Within hybrid DFT (HSE06), In4NP2As (P3m1) (remark: doubtful: it includes the strain energy of another functional's geometry) is found to have an enthalpy of formation of -0.09 eV/atom.
tetragonal Co3Ga6Ni2Rh (I4/mmm) (same cell size and shape as RhCo3Ni2Al6) was studied in DFT (r2SCAN), where its electronic DOS in a window of about ±0.4 eV centered on the Fermi energy equals 0.335 states/eV per atom and its spin polarisation near the Fermi level equals 13.11 %.